Crystal & Symmetry & Method & Remark & Lowest optical phonon at the zone centre (negative if imaginary) [cm⁻¹] \\
\hline
monoclinic RbNaO$_6$ & C2/m & MACE-MPA-0 (machine-learned potential) & doubtful: it relaxed to a cell whose proportions differ from the given one's by over 8% & -126.5 \\